DFT results

According to PBE0-D3(BJ)//ωB97X-D3(BJ), cleavage of the Zr(OH)3–F bond in gas-phase ZrF(OH)3 (remark: not checked against measurements) has a bond dissociation energy at 0 K of 6.54 eV.
At the PBE0-D3(BJ)//ωB97X-D3(BJ) level, Zr(GeH3)Cl3(g) dissociating to ZrCl3(g) and GeH3(g) (remark: not checked against measurements) shows a bond dissociation energy at 0 K of 2.32 eV.
At the r2SCAN-D4//ωB97X-D3(BJ) level, RhCl(NH2)(g) dissociating to RhCl(g) and NH2(g) (remark: not checked against measurements; a ground state's spin is unsure) shows a bond dissociation energy at 0 K of 2.59 eV.
According to CCSD(T)//ωB97X-D3(BJ), the gas-phase dissociation GeH3(SMe) → GeH3 + SMe (remark: not checked against measurements) has a bond dissociation energy at 0 K of 3.15 eV.
According to ωB97M-V//ωB97X-D3(BJ), cleavage of the SnF2–Br bond in gas-phase SnF2Br (remark: not checked against measurements) has a bond dissociation energy at 0 K of 1.00 eV.
According to ωB97M-V//ωB97X-D3(BJ), cleavage of the HfCl3(CO)–Cl bond in gas-phase HfCl4(CO) (remark: not checked against measurements) has a bond dissociation energy at 0 K of 4.71 eV.
At the r2SCAN-D4//ωB97X-D3(BJ) level, the gas-phase dissociation LaOF → LaO + F (remark: not checked against measurements) shows a bond dissociation energy at 0 K of 6.20 eV.
At the CCSD(T)//ωB97X-D3(BJ) level, the gas-phase dissociation RuCpCl → RuCp + Cl (remark: not checked against measurements; some of this molecule's thresholds have a large triples correction) shows a bond dissociation energy at 0 K of 5.07 eV.
At the ωB97M-V//ωB97X-D3(BJ) level, the gas-phase dissociation ReO2F3 → ReO2F2 + F (remark: not checked against measurements) shows a bond dissociation energy at 0 K of 3.99 eV.
According to r2SCAN-D4//ωB97X-D3(BJ), the gas-phase dissociation RuMeF3 → RuMeF2 + F (remark: not checked against measurements; a ground state's spin is unsure) has a bond dissociation energy at 0 K of 3.56 eV.
According to PBE0-D3(BJ)//ωB97X-D3(BJ), the gas-phase dissociation Ir(C5Me5)(C2H4)2 → Ir(C2H4)2 + C5Me5 (remark: not checked against measurements) has a bond dissociation energy at 0 K of 3.83 eV.
At the B2GP-PLYP-D3(BJ)//ωB97X-D3(BJ) level, the gas-phase dissociation IrO2F → IrOF + O (remark: not checked against measurements) shows a bond dissociation energy at 0 K of 4.55 eV.
At the r2SCAN-D4//ωB97X-D3(BJ) level, Mg(CF3)Cl(g) dissociating to MgCl(g) and CF3(g) (remark: not checked against measurements) shows a bond dissociation energy at 0 K of 2.48 eV.
According to r2SCAN-D4//ωB97X-D3(BJ), cleavage of the PH–H bond in gas-phase PH2 (remark: not checked against measurements) has a bond dissociation energy at 0 K of 3.25 eV.
According to r2SCAN-D4//ωB97X-D3(BJ), the gas-phase dissociation Fe(CO)3 → Fe(CO)2 + CO (remark: not checked against measurements) has a bond dissociation energy at 0 K of 2.18 eV.
At the ωB97M-V//ωB97X-D3(BJ) level, cleavage of the RuFCl–Cl bond in gas-phase RuFCl2 (remark: not checked against measurements) shows a bond dissociation energy at 0 K of 2.34 eV.
According to PBE0-D3(BJ)//ωB97X-D3(BJ), cleavage of the OsH2–H bond in gas-phase OsH3 (remark: not checked against measurements) has a bond dissociation energy at 0 K of 2.91 eV.
According to r2SCAN-D4//ωB97X-D3(BJ), cleavage of the Si(SiCl3)–Cl bond in gas-phase Si(SiCl3)Cl (remark: not checked against measurements) has a bond dissociation energy at 0 K of 4.08 eV.
At the B2GP-PLYP-D3(BJ)//ωB97X-D3(BJ) level, cleavage of the YF2–F bond in gas-phase YF3 (remark: not checked against measurements) shows a bond dissociation energy at 0 K of 6.63 eV.
According to PBE0-D3(BJ)//ωB97X-D3(BJ), the gas-phase dissociation HfH(NMe2) → HfH + NMe2 (remark: not checked against measurements; the spin-orbit correction may lower a closed shell slightly too much) has a bond dissociation energy at 0 K of 4.08 eV.
At the B2GP-PLYP-D3(BJ)//ωB97X-D3(BJ) level, the reaction Si2Br6(g) → 2 SiBr3(g) (parent molecule: hexabromodisilane) (remark: not checked against measurements) shows a bond dissociation energy at 0 K of 3.16 eV.
At the PBE0-D3(BJ)//ωB97X-D3(BJ) level, cleavage of the OsO2–O bond in gas-phase OsO3 (remark: not checked against measurements) shows a bond dissociation energy at 0 K of 6.00 eV.
At the PBE0-D3(BJ)//ωB97X-D3(BJ) level, the gas-phase dissociation AlMe3(NMe3) → AlMe3 + NMe3 (remark: not checked against measurements) shows a bond dissociation energy at 0 K of 1.14 eV.
At the ωB97M-V//ωB97X-D3(BJ) level, cleavage of the CHI–H bond in gas-phase CH2I (remark: not checked against measurements; a ground state's spin is unsure) shows a bond dissociation energy at 0 K of 4.42 eV.